Simulation summary

CH₃C(CH₂)CH₃* on Mo(110) by detailed balance with unit sticking on rev-vdW-DF2 (remark: this method missed its lab check on binding energies) → log10 of the desorption rate constant in s⁻¹ (200 °C) 0.5, log10 of the desorption rate constant in s⁻¹ (300 °C) 3.5, log10 of the desorption rate constant in s⁻¹ (400 °C) 5.5